compound  theory  shortest adatom–Si bond length at the saddle point of the hop with the lowest activation energy [Å]  transition-state height above the clean surface's topmost atom, for the lowest-barrier hop [Å]  magnitude of the adatom's Hirshfeld spin moment at the transition state of the lowest-barrier hop [μB]
isolated Cl adatom on the clean p(2×2) buckled-dimer Si(100) surface  r2SCAN+rVV10  2.46  1.28  0.01